crystal & symmetry & case & theory & strain energy E$_s$ [meV atom⁻¹] & average in-plane stress (tensile positive) [GPa] \\
\hline
PdNi2In & P4/mmm & +2% biaxial strain in the (001) plane, other dimensions held & CHGNet 0.3.0 (machine-learned potential) & 12.22 & 6.584 \\